compound  space group  method  Δn  RI  observed
BiBO3 (bismuth orthoborate)  #14  HSE06, of the electrons alone, at long wavelengths  0.087  1.967  -
Cs2SnP2  Ibam  HSEsol, of the electrons alone, at long wavelengths  0.466  2.294  -
Zn2HfO4  #91  HSE06, of the electrons alone, at long wavelengths  0.001  1.962  -
BaCa3La2Sb2O12  #1  r²SCANh, of the electrons alone, at long wavelengths  0.024  1.929  -
Ga4SnO8  C2/m  r²SCANh, of the electrons alone, at long wavelengths  0.077  1.865  -
LuAuO2  R-3m  r²SCANh, of the electrons alone, at long wavelengths  0.149  2.262  -
brannerite-type zinc metavanadate  -  r²SCAN, of the electrons alone, at long wavelengths  0.273  2.305  -
YIn(BO3)2  #148  r²SCANh, of the electrons alone, at long wavelengths  0.082  1.782  -
Fe9Ti7O24  #1  HSE06, on the structure from r²SCAN+U+rVV10, of the electrons alone, at long wavelengths  0.254  2.414  -
Ba(N3)Cl  #11  r²SCANh, of the electrons alone, at long wavelengths  0.321  1.738  -
MgZn2N2  #164  r²SCAN, of the electrons alone, at long wavelengths  0.108  2.688  -
chalcopyrite BeSiSb2  #122  HSEsol, of the electrons alone, at long wavelengths  0.011  3.388  -
BaAu2SnS4  #20  r²SCAN, of the electrons alone, at long wavelengths  0.404  2.619  -
Mg3Sn2O7  #36  r²SCANh, of the electrons alone, at long wavelengths  0.017  1.860  -
MnUO4  Imma  HSE06, on the structure from r²SCAN+U, of the electrons alone, at long wavelengths  0.280  2.254  -
AgZn2GaSe4  #82  r²SCANh, of the electrons alone, at long wavelengths  0.014  2.573  -
MgHfO3 (magnesium hafnate)  #148  PBE0, of the electrons alone, at long wavelengths  0.120  1.883  -
La10Bi8O27  #1  r²SCAN, of the electrons alone, at long wavelengths  0.106  2.128  -
ZnAlSbTe  #160  r²SCANh, of the electrons alone, at long wavelengths  0.028  2.925  -
Sr3Al2O6 (tristrontium aluminate)  #148  HSE06, of the electrons alone, at long wavelengths  0.014  1.705  Sr3Al2O6 (phase not stated): refractive index = 1.728 (at 589 nm)
LuTaO4 (lutetium tantalate)  #13  HSE06, of the electrons alone, at long wavelengths  0.079  2.016  -
K2Ti2O5  C2/m  HSE06, of the electrons alone, at long wavelengths  0.083  1.770  -
α-Sr2V2O7  P-1  HSE06, of the electrons alone, at long wavelengths  0.040  1.794  -
Cd3Se2S  #36  r²SCAN, of the electrons alone, at long wavelengths  0.021  2.461  -